First-principles data

Calculations on a Ga atom (bonded to 4 O; 3.05 Å from the defect) at an O vacancy with one H 3.2 Å away (charge -1; as H on metal; the missing O was bonded to 3 Ga; the metals nearest to the vacant site are Ga at 1.6 Å, In at 1.8 Å, Ga at 2.1 Å, Ga at 3.1 Å and Ga at 3.4 Å) in amorphous indium-gallium oxide (1:5 In:Ga) with HSE06 on r2SCAN geometries (remark: such values missed their lab check; a learned potential made the glass; metals trap two of the electrons, and in HSE06 such forms are almost never as stable as charge +1) yield a ⁷¹Ga NMR quadrupolar coupling parameter C_Q of -24.9 MHz.
With LAK on r2SCAN geometries, we obtain for a Ga atom (bonded to 4 O; 3.96 Å from the defect) at an O vacancy (charge 0; the missing O was bonded to 2 Ga and 1 Zn; nearest metals Ga at 1.4 Å, Ga at 1.6 Å, Zn at 2.3 Å, Ga at 2.8 Å and Ga at 3.2 Å) in amorphous gallium-zinc oxide (5:1 Ga:Zn) (remark: such values missed their lab check; a learned potential made the glass) a ⁷¹Ga NMR quadrupolar coupling parameter C_Q of -23.6 MHz.
Calculations on a Ga atom (bonded to 4 O at 1.84 to 1.91 Å) in amorphous In-Ga-Zn-O (In:Ga:Zn = 1:4:1) (melt-quench model no. 5, without defects) with DFT-r2SCAN (remark: such values missed their lab check; a learned potential made the glass) yield a ⁷¹Ga NMR quadrupolar coupling parameter C_Q of -14.4 MHz and an EFG tensor asymmetry of 0.34.
Calculations on a Ga atom (with a share of the trapped electrons; neighbours O at 1.85, 1.89 and 1.91 Å; nearest metal Ga at 2.44 Å; 1.5 Å from the defect) at an O vacancy (charge 0; the missing O was bonded to 2 Ga and 1 Zn; nearest metals Ga at 1.2 Å, Ga at 1.5 Å, Zn at 2.7 Å, Ga at 3.5 Å and Zn at 3.6 Å) in amorphous Ga-Zn oxide (Ga:Zn = 2:1) with HSE06 on r2SCAN geometries (remark: such values missed their lab check; a learned potential made the glass; includes a lasting rearrangement of the glass) yield a ⁷¹Ga NMR quadrupolar coupling parameter C_Q of -22.5 MHz and an EFG tensor asymmetry of 0.35.
Calculations on a Ga atom (neighbours O at 1.80, 1.85, 1.89 and 1.93 Å; nearest metal In at 2.92 Å; 1.67 Å from the defect) at an O vacancy (charge +2; the missing O was bonded to 1 In and 2 Ga; nearest metals Ga at 1.7 Å, Ga at 2.2 Å, In at 2.3 Å, Zn at 3.1 Å and In at 3.3 Å) in amorphous In-Ga-Zn-O (In:Ga:Zn = 2:1:1) with LAK on r2SCAN geometries (remark: such values missed their lab check; a learned potential made the glass; includes a lasting rearrangement of the glass; the sign means little, as η is near 1) yield a ⁷¹Ga NMR quadrupolar coupling parameter C_Q of -20.7 MHz and an EFG tensor asymmetry of 0.96.
Calculations on a Ga atom (bonded to 5 O; to 4 O without the defect; 3.74 Å from the defect) at interstitial H (charge -1; as H on metal; nearest metals Ga at 1.5 Å, Ga at 2.4 Å, Ga at 3.1 Å, Ga at 3.2 Å and Ga at 3.3 Å) in amorphous Ga₂O₃ with HSE06 on r2SCAN geometries (remark: such values missed their lab check; a learned potential made the glass; usually not the lowest form at this charge) yield a ⁷¹Ga NMR quadrupolar coupling parameter C_Q of 19.2 MHz.
Calculations on a Ga atom (bonded to 5 O; 3.56 Å from the defect) at an O vacancy holding one H (charge +1; as H on metal; the missing O was bonded to 2 In and 1 Ga; nearest metals In at 1.9 Å, Ga at 2.0 Å, In at 2.5 Å, In at 3.4 Å and In at 3.4 Å) in amorphous In-Ga oxide (In:Ga = 2:1) with DFT-r2SCAN (remark: such values missed their lab check; a learned potential made the glass) yield a ⁷¹Ga NMR quadrupolar coupling parameter C_Q of 13.8 MHz and an EFG tensor asymmetry of 0.61.
With HSE06 on r2SCAN geometries, we obtain for a Ga atom (bonded to 5 O; 3.89 Å from the defect) at an O vacancy (charge 0; the missing O was bonded to 1 In and 2 Ga; nearest metals Ga at 1.6 Å, In at 1.7 Å, Ga at 1.9 Å, Ga at 3.0 Å and Ga at 3.4 Å) in amorphous indium-gallium oxide (1:2 In:Ga) (remark: such values missed their lab check; a learned potential made the glass; the sign means little, as η is near 1) a ⁷¹Ga NMR quadrupolar coupling parameter C_Q of -10.1 MHz.